Calculated properties

r2SCAN meta-GGA predicts that Mo substituting for Si at the C-core basal-plane 90° Shockley partial in SiC (space group P6₃mc) (4H polytype, Burgers vector 1/3⟨1-100⟩, line along ⟨11-20⟩, glide plane (0001), core structure: glide set, with the double-period reconstruction, one defect per 12.3 Å of line) (remark: an electronic state is unsure) has a nearest-neighbour distance of Mo in the bulk, charge state 0 of 2.03 Å, a q_Löwdin(Mo), bulk, defect charge 0 of 0.96 e, a Hirshfeld moment on the Mo atom in the bulk crystal (q = 0) of 1.46 μ_B and a bulk defect relaxation volume (q = 0) of 7.7 Å3.